{"compound": "BaO3Sr2", "space_group": "P-3m1", "method": "DSH", "computed smallest direct gap [eV]": 5.621}